Q: What does transition-state theory on r²SCAN-D4//PBE0-D3(BJ) give for the gas-phase reaction Pt(MeCp)Me3 + HF → PtMe3F + MeCpH (remark: not checked against measurements; the saddle lies below the separated products; the barrier from the reactants' complex may be much higher)?
A: The log10 of the rate per molecule in s⁻¹ under 100 Pa of the co-reactant (200 °C) is -2.5, the log10 of the rate per molecule in s⁻¹ under 100 Pa of the co-reactant (300 °C) is -0.5 and the log10 of the rate per molecule in s⁻¹ under 100 Pa of the co-reactant (400 °C) is 0.3.